Calculated properties

compound  space group  functional  remark  atomic volume [Å^3/atom]
Mn2SnF6  P-31m  DFT (PBEsol)  -  14.9
Ti5In  P-62m  MACE-MPA-0 (machine-learned potential)  -  17.9
Rb2KNb3O9  P3m1  DFT-LDA  -  12.8
RuCoZn6  Pmm2  r2SCAN meta-GGA  -  13.0
Sn3P2Se6  P-3  PET-OMAD-S (machine-learned potential)  -  26.3
ZrTiVN4  Cmc21  r2SCAN meta-GGA  -  10.1
K2Ag2TiS4  P1  DFT (PBEsol)  -  24.1
Co3AgPd2Sb6  R-3  r²SCAN+rVV10  -  18.7
BaCa3Mg4P4H4  I4mm  r2SCAN meta-GGA  -  18.7
W5Ag3  Immm  PET-OMat-S (machine-learned potential)  -  16.5
SrMg5In6  Cmmm  PET-OMat-S (machine-learned potential)  doubtful: it relaxed to a cell whose proportions differ from the given one's by over 8%  25.3
Sr6AlGaO2  Fm-3m  HSE06 hybrid DFT  -  27.4
La4AlSbSeS  P-1  r2SCAN meta-GGA  -  30.7
Nb2SnReSe8  Cm  rev-vdW-DF2  -  22.6
FeCoPd4Ni5  Cm  MACE-MPA-0 (machine-learned potential)  -  12.8
MgZnSiO4  Cm  SevenNet-0+D3(BJ) (machine-learned potential)  -  11.2